Computed values

With r2SCAN+rVV10, we obtain for single Zn atom on suspended 1H-MoS₂ monolayer with a 21.8° 5-7 tilt grain boundary having Mo-Mo bonds (at the highest point of the minimum-energy path through the sheet) (remark: the spin state depends on the k-mesh) a Hirshfeld moment of Zn of 0.00 μB and a net spin moment of 2 μB.